Compound  Space group  System  Functional  Remark  Result
rhodium metal (Rh)  #225  ruthenium substitutional  optB86b-vdW on r2SCAN geometries  not checked against measurements  solution energy of Ru relative to bulk Ru 0.05 eV
extra Bi atom in organosilicate glass (SiCOH) with CH<sub>2</sub> as a quarter of its bridges  -  charge -1, Fermi level at mid-gap, mean over cells' lowest sites  r2SCAN meta-GGA  not checked against measurements; the glass is a bond-switching model  solution energy relative to bulk Bi 3.65 eV; insertion energy relative to an isolated Bi atom 1.37 eV
platinum dialuminide (PtAl<sub>2</sub>)  #225  O bound to the Al vacancy, O next to 3 Al, one Pt atom moved from its own site to a site of Al, including the vacancy's formation, O taken from O2 gas, removed Al referred to the pure element  RPBE on rescaled r2SCAN geometries  not checked against measurements  heat of solution without zero-point correction 0.01 eV; solution energy E<sub>sol</sub> with r²SCAN ZPE 0.03 eV
titanium trialuminide (TiAl<sub>3</sub>)  #139  zirconium-for-aluminum substitution, the lowest of the inequivalent sites, rich limits set by the pure elements or spontaneous vacancies, ignoring other compounds  PBEsol on r2SCAN geometries  not checked against measurements  dissolution energy of Zr from bulk Zr (Ti-rich) -0.07 eV; dissolution energy of Zr from bulk Zr (Al-rich) 0.47 eV
zinc interstitial in amorphous CaMgSi<sub>2</sub>O<sub>6</sub>  -  charge +1, Fermi level at mid-gap, mean over cells' lowest sites  DD-PBE0 on r2SCAN geometries  not checked against measurements; a learned potential made the glass  insertion energy relative to an isolated Zn atom -0.08 eV
P-doped silica glass (PSG, atomic P/Si = 1/8, Si<sub>32</sub>P<sub>4</sub>O<sub>74</sub> supercell)  -  one Ar atom, at one cell's lowest site, centred 3.31 Å from the nearest atom of the undisturbed glass, closest contact Ar to O 3.32 Å  r2SCAN+rVV10  not checked against measurements; the glass is a bond-switching model  energy of solution from the gas phase (negative if energetically favourable) -0.27 eV; zero-point vibrational energy (ZPVE) correction to the solution energy 0.01 eV
Ru<sub>2</sub>Al<sub>3</sub>  #139  Cl bound to the Ru vacancy, Cl next to 4 Ru and 5 Al, one Al atom moved from its own site to a site of Ru, including the vacancy's formation, Cl taken from Cl2 gas, removed Ru referred to the pure element  PBEsol on rescaled r2SCAN geometries  not checked against measurements  heat of solution without zero-point correction 3.20 eV; solution energy E<sub>sol</sub> with r²SCAN ZPE 3.24 eV
nickel monoaluminide (NiAl)  #221  lithium-for-nickel substitution, rich limits set by the pure elements or spontaneous vacancies, ignoring other compounds  r2SCAN meta-GGA  not checked against measurements  dissolution energy of Li from bulk Li (Ni-rich) 0.94 eV; dissolution energy of Li from bulk Li (Al-rich) -0.11 eV
amorphous Si<sub>28</sub>B<sub>6</sub>P<sub>4</sub>O<sub>75</sub> (BPSG, 3 B : 2 P : 14 Si)  -  one CO2 molecule, at one cell's lowest site, centred 2.8 Å from the nearest atom of the undisturbed glass, closest contact C to O 2.82 Å  PBE0-D3(BJ) on r2SCAN+rVV10 geometries  not checked against measurements; the glass is a bond-switching model  energy of solution from the gas phase (negative if energetically favourable) -0.39 eV
amorphous HfSiO4  -  one N2 molecule, at one cell's lowest site, centred 2.97 Å from the nearest atom of the undisturbed glass, closest contact N to O 2.84 Å  PBE0-D3(BJ) on r2SCAN+rVV10 geometries  not checked against measurements; a learned potential made the glass  energy of solution from the gas phase (negative if energetically favourable) -0.31 eV
interstitial Mo in a-C:H (36 at.% H)  -  charge +2, Fermi level at mid-gap, mean over cells' lowest sites  r2SCAN meta-GGA  not checked against measurements; the glass is a bond-switching model; charge or spin leaves the guest in some cells  solution energy relative to bulk Mo 5.51 eV; insertion energy relative to an isolated Mo atom -0.11 eV
amorphous SiO2 of low density  -  one N2 molecule, at one cell's lowest site, centred 3.28 Å from the nearest atom of the undisturbed glass, closest contact N to O 3.17 Å  rev-vdW-DF2 on r2SCAN+rVV10 geometries  not checked against measurements; the glass is a bond-switching model  energy of solution from the gas phase (negative if energetically favourable) -0.22 eV
a-SiCN:H with 39 at.% H (modeled as Si<sub>36</sub>N<sub>22</sub>C<sub>28</sub>H<sub>54</sub>)  -  one H2 molecule, at one cell's lowest site, centred 2.4 Å from the nearest atom of the undisturbed glass, closest contact H to H 2.39 Å  PBE0-D3(BJ) on r2SCAN+rVV10 geometries  not checked against measurements; the glass is a bond-switching model  energy of solution from the gas phase (negative if energetically favourable) -0.16 eV
hydrogenated amorphous carbon (a-C:H) with 36% H (modelled as C96H54)  -  one HF molecule, at one cell's lowest site, centred 2.6 Å from the nearest atom of the undisturbed glass, closest contact H to C 1.90 Å  r2SCAN+rVV10  not checked against measurements; the glass is a bond-switching model  energy of solution from the gas phase (negative if energetically favourable) -0.62 eV; zero-point vibrational energy (ZPVE) correction to the solution energy 0.05 eV
amorphous Si<sub>44</sub>N<sub>62</sub>H<sub>26</sub> (a model of SiN:H at 20 at.% H concentration)  -  one NH3 molecule, at one cell's lowest site, centred 1.89 Å from the nearest atom of the undisturbed glass, closest contact H to N 1.78 Å  r2SCAN on r2SCAN+rVV10 geometries  not checked against measurements; the glass is a bond-switching model; for the intact gas, which may also react with the glass  energy of solution from the gas phase (negative if energetically favourable) -0.51 eV
sodium interstitial in amorphous Zr<sub>2</sub>Al<sub>2</sub>O<sub>7</sub>  -  charge +1, Fermi level at mid-gap, mean over cells' lowest sites  DD-PBE0 on r2SCAN geometries  not checked against measurements; a learned potential made the glass  insertion energy relative to an isolated Na atom -2.51 eV
tantalum carbide (TaC)  #225  silver-for-carbon substitution  PBEsol on r2SCAN geometries  not checked against measurements  heat of solution of silver (references: bulk Ag, diamond-phase carbon) 5.74 eV
Ta  Im-3m  interstitial C, most stable site, C next to 6 Ta, C taken from diamond  r2SCAN meta-GGA  this method missed its lab check on heats of solution  heat of solution without zero-point correction -1.25 eV
copper interstitial in amorphous Na<sub>2</sub>Si<sub>2</sub>O<sub>5</sub>  -  charge 0, mean over cells' lowest sites  DD-PBE0 on r2SCAN geometries  not checked against measurements; a learned potential made the glass; charge or spin leaves the guest in some cells; an electronic state is unsure; this method may prefer other sites  insertion energy relative to an isolated Cu atom -0.31 eV
an extra Ti atom in amorphous Ta75Si25  -  relaxed from the largest voids, mean over sites  RPBE on r2SCAN geometries  not checked against measurements; a learned potential made the glass  solution energy relative to bulk Ti 1.01 eV
indium interstitial in amorphous Ta<sub>2</sub>N  -  relaxed from the largest voids, mean over sites  r2SCAN meta-GGA  not checked against measurements; a learned potential made the glass  solution energy relative to bulk In 1.38 eV
added La atom in a-SiBCN (8% H)  -  charge +3, Fermi level at mid-gap, mean over cells' lowest sites  PBEsol on r2SCAN geometries  not checked against measurements; the glass is a bond-switching model; the guest binds to a flaw of the glass in some cells; the glass settled further in some cells  solution energy relative to bulk La -1.93 eV; insertion energy relative to an isolated La atom -6.67 eV
extra Mg atom in phosphosilicate glass with one P to eight Si  -  charge +1, Fermi level at mid-gap, mean over cells' lowest sites  r2SCAN+rVV10 on r2SCAN geometries  not checked against measurements; the glass is a bond-switching model; an electronic state is unsure  solution energy relative to bulk Mg -0.46 eV; insertion energy relative to an isolated Mg atom -2.27 eV
TiTaN<sub>2</sub>  #141  molybdenum-for-titanium substitution, an ordered alloy  optB86b-vdW on r2SCAN geometries  not checked against measurements  defect formation energy of dissolved Mo, chemical potentials fixed by bulk Mo and bulk Ti 3.30 eV